Computed values

UMnBa3S6 (space group R-3c), absolute temperature 600 K; r²SCAN+rVV10; a-axis lattice thermal conductivity of a single 100 nm grain: 0.79 W/m·K; lattice thermal conductivity κL of an individual 100 nm crystallite along the b axis: 0.79 W/m·K; κL along c in a single 100 nm grain: 1.1 W/m·K